DFT results

* *Si2H6 → *SiH3SiH2 + *H on (CH3)3CN*-precovered Mo(110), 2.9 (CH3)3CN* nm⁻², supercell area of 1.75 nm²: rev-vdW-DF2 (remark: this method missed its lab check on clean surfaces' barriers; an adsorbed state may be short-lived; the saddle is mainly another motion than the bond's breaking) ETS − E(separately adsorbed products) 2.97 eV
* the reaction MoBr* → Mo* + Br* on Si-terminated tetragonal MoSi2(112) precovered with 12.1 O per nm², 1.24 nm² cell: RPBE//rev-vdW-DF2 (remark: the surface itself rearranges; the layer rearranges into a higher form than its reference, and a lower one may exist; an adsorbed atom has sunk below the surface; the layer has a lower arrangement that the search missed; may include a further rebuilding of the surface) ETS − E(separately adsorbed products) 0.54 eV
* H2* dissociation to 2 H* on CH2CHCH2/Rh(111) at a coverage of 2.0 CH2CHCH2/nm², supercell area of 1.01 nm²: RPBE//rev-vdW-DF2 ETS − E(separately adsorbed products) 0.58 eV, transition-state level on the energy profile, with the gas-phase reactant as zero -0.10 eV, ΔETS relative to the clean surface (gas-phase reference for both) 0.09 eV
* reaction chd* → cyclo[CH2CHCHCHCHCH]* + H* on Ru(0001) precovered with 9.8 O per nm², 1.02 nm² cell, chd: 1,3-cyclohexadiene: rev-vdW-DF2 (remark: this method missed its lab check on clean surfaces' barriers; an adsorbed state may be short-lived) ETS − E(separately adsorbed products) 0.59 eV
* the reaction SiH4* → SiH3* + H* on Si-terminated C54-TiSi2(111) precovered with 8.8 Br per nm², 1.36 nm² cell: optB88-vdW//rev-vdW-DF2 (remark: the same calculation in rev-vdW-DF2 missed its lab check on clean surfaces' barriers; the surface itself rearranges; an adsorbed state may be short-lived; the layer has a lower arrangement that the search missed; the barrier may be too high, as the path starts above the reactants' lowest state; counts from the reactant's rearranged layer; the top may be too high, as its layer is in a higher form than the reactant's; the search may have missed a lower arrangement of the layer; may include a further rebuilding of the surface; the layer is metastable) ETS − E(separately adsorbed products) 1.10 eV